r2SCAN meta-GGA run on ordered Zr0.5Ti1.5Cu(1 0 1) surface (space group P4mm), top layer 2 Ti, then ZrTi finished: work function φ = 3.7 eV
r2SCAN meta-GGA run on Mn5Sn7 (space group I4mm), (101) surface, ending in Mn over Sn finished: work function φ = 4.3 eV